Computed values

## α-cristobalite SiO2(101) surface with 4.9 single silanol groups per nm², V atom (in ClHO2V; bonded to 2 O and Cl, and to O of the surface) of the adsorbed product of the step O-VOCl2* + H2O → O-VOCl(OH)* + HCl (earlier: VOCl3 binds at O-H and loses Cl as HCl), θ = 0.61 nm⁻²
r2SCAN ΔSCF on r2SCAN+rVV10 geometries results
remark: not checked against measurements; the product may have lower forms; less sure, as electrons probably drifted into a level that the hole pulls down; less sure for a transition metal in a compound
ΔE_b(V 2p3/2) relative to the V site with bonds to O and 3 Cl in an isolated VOCl3 molecule: -0.94 eV
final-state part of the V 2p3/2 XPS binding-energy shift relative to V bonded to O and 3 Cl in isolated VOCl3: -0.54 eV